DFT results

rhombohedral ordered Mg0.5Cd0.5Se (No. 160) was studied in PET-OMAD-S (machine-learned potential), where its volume equals 27.2 Å³/atom. Within r²SCAN, Ru2Rh (Cmcm) (-2.4% uniaxial strain along [100]) is found to have a lattice parameter along the a axis of 2.640 angstrom, a b-axis length of 14.18 angstrom, a c-axis lattice parameter of 4.307 angstrom, a ρ of 12.57 g/cm³, an average nearest-neighbor distance of 2.640 angstrom and a shortest Rh–neighbor distance in the first coordination shell of 2.640 angstrom. tetragonal TiNbAl2 (No. 123) was studied in BLYP (remark: doubtful), where its average band velocity magnitude at EF equals 3.579 10⁵ m/s. Within PBE, trigonal MgZn5O6 (No. 156) (+2% biaxial (0001) strain at constant perpendicular cell length) is found to have a conduction-band effective mass of 0.17 mₑ. monoclinic cadmium metasilicate (No. 12) (-4.5% biaxial (100) strain at constant perpendicular cell length) was studied in PBE, where its conduction-band effective mass equals 0.36 mₑ. Within PBE, Sr2MnO4 (I4/mmm) (+1.6% biaxial strain in the (001) plane, other dimensions held) is found to have an orientationally averaged effective hole mass (harmonic average) of 2.203 mₑ, a largest single-site spin moment (m_max) of 2.627 Bohr magnetons, a strain energy Es of 5.506 meV atom⁻¹ and an average in-plane stress (σxx + σyy)/2 (tensile > 0) of 4.353 GPa. Experimentally, unstrained Sr2MnO4 (K2NiF4 type, I4/mmm) has an ordered moment of 2.42 μB (for Mn, along c, neutron diffraction). Within PBEsol, orthorhombic ordered Ta1.5Nb0.5O5 (No. 38) (+1% [100] uniaxial strain) is found to have a calculated minimum direct energy gap of 2.704 eV. HfCoNiSi2 (I-4m2) (-1.5% uniaxial strain along [001]) was studied in PBE, where its volume equals 13.5 Å³/atom.